MnGaSn [I4/mmm] by DFT-r2SCAN => one-dimensional r.m.s. amplitude of vibration of manganese atoms at 0 K 0.046 angstrom, one-dimensional r.m.s. amplitude of vibration of gallium atoms at 0 K 0.046 angstrom, one-dimensional r.m.s. amplitude of vibration of tin atoms at 0 K 0.039 angstrom
Na₃La₉O₃(BO₃)₈ [P6̄2m, no. 189] by DFT-r2SCAN => one-dimensional r.m.s. amplitude of vibration of sodium atoms at 0 K 0.070 angstrom, one-dimensional r.m.s. amplitude of vibration of lanthanum atoms at 0 K 0.032 angstrom, one-dimensional r.m.s. amplitude of vibration of boron atoms at 0 K 0.053 angstrom, one-dimensional r.m.s. amplitude of vibration of oxygen atoms at 0 K 0.060 angstrom
SrCaZnSb₂ [Cmc2₁, no. 36] by r²SCAN+rVV10 => one-dimensional r.m.s. amplitude of vibration of strontium atoms at 0 K 0.048 angstrom, one-dimensional r.m.s. amplitude of vibration of calcium atoms at 0 K 0.052 angstrom, one-dimensional r.m.s. amplitude of vibration of zinc atoms at 0 K 0.050 angstrom, one-dimensional r.m.s. amplitude of vibration of antimony atoms at 0 K 0.039 angstrom
BaSc3(BO3)4 [R32] by DFT-r2SCAN => one-dimensional r.m.s. amplitude of vibration of barium atoms at 0 K 0.038 angstrom, one-dimensional r.m.s. amplitude of vibration of scandium atoms at 0 K 0.044 angstrom, one-dimensional r.m.s. amplitude of vibration of boron atoms at 0 K 0.053 angstrom, one-dimensional r.m.s. amplitude of vibration of oxygen atoms at 0 K 0.060 angstrom
Cu3Al [Pmmn] by DFT-r2SCAN => one-dimensional r.m.s. amplitude of vibration of copper atoms at 0 K 0.042 angstrom, one-dimensional r.m.s. amplitude of vibration of aluminum atoms at 0 K 0.050 angstrom
Nd(OH)3 [P63/m] by DFT-r2SCAN => one-dimensional r.m.s. amplitude of vibration of neodymium atoms at 0 K 0.033 angstrom, one-dimensional r.m.s. amplitude of vibration of oxygen atoms at 0 K 0.063 angstrom, one-dimensional r.m.s. amplitude of vibration of hydrogen atoms at 0 K 0.158 angstrom
skutterudite BaPt₄Ge₁₂ by DFT-r2SCAN => one-dimensional r.m.s. amplitude of vibration of barium atoms at 0 K 0.038 angstrom, one-dimensional r.m.s. amplitude of vibration of platinum atoms at 0 K 0.031 angstrom, one-dimensional r.m.s. amplitude of vibration of germanium atoms at 0 K 0.043 angstrom
Y₃O₄Br [Cmcm, no. 63] by DFT-r2SCAN => one-dimensional r.m.s. amplitude of vibration of yttrium atoms at 0 K 0.035 angstrom, one-dimensional r.m.s. amplitude of vibration of oxygen atoms at 0 K 0.056 angstrom, one-dimensional r.m.s. amplitude of vibration of bromine atoms at 0 K 0.052 angstrom
Ba₂MnNbO₆ [I4/mmm, no. 139] by r²SCAN+U => one-dimensional r.m.s. amplitude of vibration of barium atoms at 0 K 0.035 angstrom, one-dimensional r.m.s. amplitude of vibration of manganese atoms at 0 K 0.038 angstrom, one-dimensional r.m.s. amplitude of vibration of niobium atoms at 0 K 0.031 angstrom, one-dimensional r.m.s. amplitude of vibration of oxygen atoms at 0 K 0.058 angstrom
Cd₃Al₂Si₃O₁₂ garnet by DFT-r2SCAN => one-dimensional r.m.s. amplitude of vibration of cadmium atoms at 0 K 0.036 angstrom, one-dimensional r.m.s. amplitude of vibration of aluminum atoms at 0 K 0.043 angstrom, one-dimensional r.m.s. amplitude of vibration of silicon atoms at 0 K 0.039 angstrom, one-dimensional r.m.s. amplitude of vibration of oxygen atoms at 0 K 0.052 angstrom
Fe2CoGe [F-43m] by DFT-r2SCAN => one-dimensional r.m.s. amplitude of vibration of iron atoms at 0 K 0.039 angstrom, one-dimensional r.m.s. amplitude of vibration of cobalt atoms at 0 K 0.040 angstrom, one-dimensional r.m.s. amplitude of vibration of germanium atoms at 0 K 0.038 angstrom
CaCoP₂O₇ [P1̄, no. 2] by r²SCAN+U => one-dimensional r.m.s. amplitude of vibration of calcium atoms at 0 K 0.053 angstrom, one-dimensional r.m.s. amplitude of vibration of cobalt atoms at 0 K 0.043 angstrom, one-dimensional r.m.s. amplitude of vibration of phosphorus atoms at 0 K 0.040 angstrom, one-dimensional r.m.s. amplitude of vibration of oxygen atoms at 0 K 0.058 angstrom
K₂Zn₂Be₂Si₃O₁₁ [Imma, no. 74] by DFT-r2SCAN => one-dimensional r.m.s. amplitude of vibration of potassium atoms at 0 K 0.061 angstrom, one-dimensional r.m.s. amplitude of vibration of zinc atoms at 0 K 0.043 angstrom, one-dimensional r.m.s. amplitude of vibration of beryllium atoms at 0 K 0.060 angstrom, one-dimensional r.m.s. amplitude of vibration of silicon atoms at 0 K 0.041 angstrom, one-dimensional r.m.s. amplitude of vibration of oxygen atoms at 0 K 0.059 angstrom
MnPSe₄ [C2/m, no. 12] by r²SCAN+rVV10 => one-dimensional r.m.s. amplitude of vibration of manganese atoms at 0 K 0.041 angstrom, one-dimensional r.m.s. amplitude of vibration of phosphorus atoms at 0 K 0.051 angstrom, one-dimensional r.m.s. amplitude of vibration of selenium atoms at 0 K 0.042 angstrom
Ta₂Co [I4/mcm, no. 140] by DFT-r2SCAN => one-dimensional r.m.s. amplitude of vibration of tantalum atoms at 0 K 0.029 angstrom, one-dimensional r.m.s. amplitude of vibration of cobalt atoms at 0 K 0.038 angstrom
Ca₃Pd₄Ge₄ [Immm, no. 71] by DFT-r2SCAN => one-dimensional r.m.s. amplitude of vibration of calcium atoms at 0 K 0.055 angstrom, one-dimensional r.m.s. amplitude of vibration of palladium atoms at 0 K 0.041 angstrom, one-dimensional r.m.s. amplitude of vibration of germanium atoms at 0 K 0.043 angstrom
MnP-type molybdenum monoarsenide by DFT-r2SCAN => one-dimensional r.m.s. amplitude of vibration of molybdenum atoms at 0 K 0.033 angstrom, one-dimensional r.m.s. amplitude of vibration of arsenic atoms at 0 K 0.036 angstrom
Cs2PuO2Cl4 [C2/m] by r²SCAN+rVV10 => one-dimensional r.m.s. amplitude of vibration of cesium atoms at 0 K 0.051 angstrom, one-dimensional r.m.s. amplitude of vibration of plutonium atoms at 0 K 0.037 angstrom, one-dimensional r.m.s. amplitude of vibration of oxygen atoms at 0 K 0.076 angstrom, one-dimensional r.m.s. amplitude of vibration of chlorine atoms at 0 K 0.066 angstrom
CuMgRhO₄ [Imma, no. 74] by DFT-r2SCAN => one-dimensional r.m.s. amplitude of vibration of copper atoms at 0 K 0.036 angstrom, one-dimensional r.m.s. amplitude of vibration of magnesium atoms at 0 K 0.050 angstrom, one-dimensional r.m.s. amplitude of vibration of rhodium atoms at 0 K 0.029 angstrom, one-dimensional r.m.s. amplitude of vibration of oxygen atoms at 0 K 0.053 angstrom
AgIn₅S₈ [F4̄3m, no. 216] by DFT-r2SCAN => one-dimensional r.m.s. amplitude of vibration of silver atoms at 0 K 0.049 angstrom, one-dimensional r.m.s. amplitude of vibration of indium atoms at 0 K 0.042 angstrom, one-dimensional r.m.s. amplitude of vibration of sulfur atoms at 0 K 0.052 angstrom
LBO (LiB3O5) [Pna21] by DFT-r2SCAN => one-dimensional r.m.s. amplitude of vibration of lithium atoms at 0 K 0.089 angstrom, one-dimensional r.m.s. amplitude of vibration of boron atoms at 0 K 0.052 angstrom, one-dimensional r.m.s. amplitude of vibration of oxygen atoms at 0 K 0.055 angstrom
InCrF₄ [C2/c, no. 15] by r²SCAN+U => one-dimensional r.m.s. amplitude of vibration of indium atoms at 0 K 0.052 angstrom, one-dimensional r.m.s. amplitude of vibration of chromium atoms at 0 K 0.039 angstrom, one-dimensional r.m.s. amplitude of vibration of fluorine atoms at 0 K 0.065 angstrom
LiDyS2 [R-3m] by DFT-r2SCAN => one-dimensional r.m.s. amplitude of vibration of lithium atoms at 0 K 0.117 angstrom, one-dimensional r.m.s. amplitude of vibration of dysprosium atoms at 0 K 0.035 angstrom, one-dimensional r.m.s. amplitude of vibration of sulfur atoms at 0 K 0.051 angstrom
Gd3MgAlS7 [P63] by DFT-r2SCAN => one-dimensional r.m.s. amplitude of vibration of gadolinium atoms at 0 K 0.036 angstrom, one-dimensional r.m.s. amplitude of vibration of magnesium atoms at 0 K 0.055 angstrom, one-dimensional r.m.s. amplitude of vibration of aluminum atoms at 0 K 0.050 angstrom, one-dimensional r.m.s. amplitude of vibration of sulfur atoms at 0 K 0.051 angstrom
Y2TeO6 [P21/c] by DFT-r2SCAN => one-dimensional r.m.s. amplitude of vibration of yttrium atoms at 0 K 0.036 angstrom, one-dimensional r.m.s. amplitude of vibration of tellurium atoms at 0 K 0.029 angstrom, one-dimensional r.m.s. amplitude of vibration of oxygen atoms at 0 K 0.056 angstrom
Cu2CoSnSe4 [I-42m] by DFT-r2SCAN => one-dimensional r.m.s. amplitude of vibration of copper atoms at 0 K 0.053 angstrom, one-dimensional r.m.s. amplitude of vibration of cobalt atoms at 0 K 0.047 angstrom, one-dimensional r.m.s. amplitude of vibration of tin atoms at 0 K 0.039 angstrom, one-dimensional r.m.s. amplitude of vibration of selenium atoms at 0 K 0.043 angstrom
Nb₂Co₂GaBi [I4̄2d, no. 122] by DFT-r2SCAN => one-dimensional r.m.s. amplitude of vibration of niobium atoms at 0 K 0.033 angstrom, one-dimensional r.m.s. amplitude of vibration of cobalt atoms at 0 K 0.037 angstrom, one-dimensional r.m.s. amplitude of vibration of gallium atoms at 0 K 0.039 angstrom, one-dimensional r.m.s. amplitude of vibration of bismuth atoms at 0 K 0.028 angstrom
Cr5B3 [I4/mcm] by DFT-r2SCAN => one-dimensional r.m.s. amplitude of vibration of chromium atoms at 0 K 0.036 angstrom, one-dimensional r.m.s. amplitude of vibration of boron atoms at 0 K 0.053 angstrom
CrB-type strontium monogermanide by DFT-r2SCAN => one-dimensional r.m.s. amplitude of vibration of strontium atoms at 0 K 0.044 angstrom, one-dimensional r.m.s. amplitude of vibration of germanium atoms at 0 K 0.045 angstrom
Ca₃FeRhO₆ [R3̄c, no. 167] by r²SCAN+U => one-dimensional r.m.s. amplitude of vibration of calcium atoms at 0 K 0.047 angstrom, one-dimensional r.m.s. amplitude of vibration of iron atoms at 0 K 0.039 angstrom, one-dimensional r.m.s. amplitude of vibration of rhodium atoms at 0 K 0.029 angstrom, one-dimensional r.m.s. amplitude of vibration of oxygen atoms at 0 K 0.058 angstrom
Na₂H₂P₂O₆·6H₂O [C2/c, no. 15] by r²SCAN+rVV10 => one-dimensional r.m.s. amplitude of vibration of sodium atoms at 0 K 0.068 angstrom, one-dimensional r.m.s. amplitude of vibration of hydrogen atoms at 0 K 0.138 angstrom, one-dimensional r.m.s. amplitude of vibration of phosphorus atoms at 0 K 0.047 angstrom, one-dimensional r.m.s. amplitude of vibration of oxygen atoms at 0 K 0.072 angstrom
MgZn2Se3 [Cc] by DFT-r2SCAN => one-dimensional r.m.s. amplitude of vibration of magnesium atoms at 0 K 0.060 angstrom, one-dimensional r.m.s. amplitude of vibration of zinc atoms at 0 K 0.049 angstrom, one-dimensional r.m.s. amplitude of vibration of selenium atoms at 0 K 0.043 angstrom